DFT results

According to r2SCAN+SOC, a neutral Au vacancy (VAu) (12-fold site) in Au3Al2 (R-3m) (in the gold-rich limit, using a cell of 35 atoms) (remark: doubtful: it includes the strain energy of another functional's geometry) has a formation energy E_f of 0.79 eV.
At the DFT (PBEsol) level, the neutral O interstitial (O(i)) in Sr2AgGeSi2 (Fmmm) (24-atom simulation cell, with respect to the elemental phases) shows a formation energy E_f of -3.34 eV.